Task: estimate the hybrid DFT (HSE06) result for a 2D sheet of MnTiS₄ (space group P2/m) (1-layer-thick film).
Answer: ionization potential 6.0 eV

Task: estimate the BEEF-vdW result for the (010) surface of NiWO4 (space group P21/c) (9.3 Å film).
Answer: ionization potential 7.3 eV

Q: What does r²SCAN+D4 give for a 2D sheet of Ga₆Te₄SeS (space group Cm) (2 monolayers) (remark: doubtful)?
A: The ionization potential is 5.5 eV.

Q: What does rVV10 give for a 2D sheet of PtSn₂S₅Se (space group Cm) (2 monolayers) (remark: doubtful)?
A: The ionization potential is 6.1 eV.

Q: What does DFT (r2SCAN) give for the (100) facet of TiZr₃O₈ (space group Cmmm) (10.1-Å-thick slab)?
A: The ionization potential is 7.4 eV.

Q: What does hybrid DFT (HSE06) give for the (112̄0) facet of Pb₂HgSr₄ (space group R3̄m) (8.5-Å-thick slab)?
A: The ionization potential is 3.1 eV.

Task: estimate the DFT (PBEsol) result for a neutral missing bromine atom in a sheet of YFBr₂ (36 atoms/cell).
Answer: ionization potential 3.8 eV

Q: What does DFT (r2SCAN) give for a 2D sheet of Mo₂STe₃ (remark: doubtful)?
A: The ionization potential is 5.4 eV.

Q: What does HSE06+D3 give for a 2D sheet of SiBiTe₃ (space group P3̄1m) (1-layer-thick film)?
A: The ionization potential is 5.7 eV.

Q: What does AM05 give for the (100) surface of MgZn2S3 (space group I-4m2) (5.8 Å film)?
A: The ionization potential is 5.9 eV.

Q: What does DFT (LDA) give for a neutral missing iodine atom (site 2 of 2) in a sheet of ZrI₂ (36 atoms/cell)?
A: The ionization potential is 3.7 eV.

Task: estimate the hybrid DFT (HSE06) result for the (100) facet of Cu₂Ge₃O₈ (space group C2/m) (4.8-Å-thick slab) (remark: not the ground state).
Answer: ionization potential 7.4 eV

Q: What does DFT (r2SCAN) give for the (100) facet of SnMg₂SiAs₄ (space group I4̄) (15.0-Å-thick slab)?
A: The ionization potential is 5.0 eV.

Q: What does hybrid DFT (HSE06) give for the (100) facet of Zn₄CdSe₄Te (space group Imm2) (8.2-Å-thick slab)?
A: The ionization potential is 6.0 eV.

Q: What does DFT (r2SCAN) give for the (110) facet of PdKCsH₂ (space group I4mm) (12.0-Å-thick slab)?
A: The ionization potential is 2.9 eV.

Q: What does HLE17 give for the (100) facet of Hg₃SSe₂ (space group Cmc2₁) (12.8-Å-thick slab)?
A: The ionization potential is 7.0 eV.

Task: estimate the hybrid DFT (HSE06) result for the (010) facet of ScO₂ (space group C2/m) (6.7-Å-thick slab).
Answer: ionization potential 5.7 eV

Task: estimate the DFT (PBEsol) result for the (100) facet of MgRbSb (space group P4/nmm) (17.0-Å-thick slab).
Answer: ionization potential 3.5 eV

Task: estimate the DFT (PBEsol) result for a neutral missing chlorine atom (site 2 of 3) in a sheet of Nb₃TeCl₇ (33 atoms/cell) (remark: doubtful).
Answer: ionization potential 4.6 eV

Q: What does HSE03 give for a (112̄0)-oriented film of BiSn₃LiTe₅ (thickness ≈ 9 Å, indices referred to the ordered cell, Ge substituted for the outermost Sn)?
A: The ionization potential is 4.7 eV.

Task: estimate the DFT (r2SCAN) result for the (110) facet of Na₄KI₅ (space group I4/mmm) (9.8-Å-thick slab).
Answer: ionization potential 6.1 eV

Q: What does DFT (LDA) give for the (010) facet of CsC (space group Pnma) (7.4-Å-thick slab) (remark: doubtful: the cells may differ in a second way, such as a distortion that only some of them made, so their differences needn't come from the stated change)?
A: The ionization potential is 2.9 eV.

Q: What does hybrid DFT (HSE06) give for the (010) surface of CdZnS2 (space group Cm) (9.8 Å film)?
A: The ionization potential is 6.6 eV.

Q: What does hybrid DFT (HSE06) give for the (110) facet of VKCl₆ (space group F4̄3m) (17.0-Å-thick slab)?
A: The ionization potential is 8.1 eV.

Task: estimate the r²SCAN+D3(BJ)-ATM result for the (100) facet of TaCs₃O₄ (space group I4̄2m) (6.1-Å-thick slab).
Answer: ionization potential 4.0 eV

Q: What does r²SCAN+rVV10 give for the (100) surface of BaCoO3 (space group Cmcm) (11.4 Å film)?
A: The ionization potential is 4.5 eV.

Task: estimate the hybrid DFT (HSE06) result for the (110) facet of Sn₄CdSe₅ (space group I4/m) (13.2-Å-thick slab).
Answer: ionization potential 4.5 eV

Task: estimate the TASK result for the (112̄0) facet of InCdSbSe (space group R3m) (9.0-Å-thick slab).
Answer: ionization potential 5.3 eV

Q: What does HISS give for the (11-20) surface of CdZn3Se2Te2 (space group P3m1) (8.4 Å film)?
A: The ionization potential is 6.3 eV.

Q: What does WC give for the (001) facet of SrSeO₃ (space group P2₁/m) (6.2-Å-thick slab)?
A: The ionization potential is 5.4 eV.

Task: estimate the r²SCAN+D3(BJ)+SOC result for the (11-20) surface of SnGe3C2 (space group P3m1) (3.6 Å film).
Answer: ionization potential 4.9 eV

Q: What does DFT (LDA) give for the (010) facet of BiCaO₂Cl (space group P2₁/m) (4.1-Å-thick slab)?
A: The ionization potential is 6.6 eV.